Simulation summary

* orthorhombic rhodium silicide [#62]: PBEsol + defect scattering theory (remark: not checked against measurements; this defect holds the excess only above a site fraction of about 1e-10 at 400 °C; only the initial slope, as a whole at.% may add far less) residual resistivity per at.% of excess Rh (dilute limit, with Rh on Si's site as the compensating defect) 274 μΩ cm